First-principles data

| compound | system | theory | remark | specific surface energy (mean of both faces) [J m-2] | energy above the bulk monoclinic (P21/c) polymorph [meV per cation] |
|---|---|---|---|---|---|
| vacuum-separated ZrO2 (110) slab containing 7 cation layers and constructed from the monoclinic structure (space group P21/c) | no adsorbates | one-shot HSE06 on r²SCAN+rVV10 orbitals and geometries | not checked against measurements | 1.56 | 536.4 |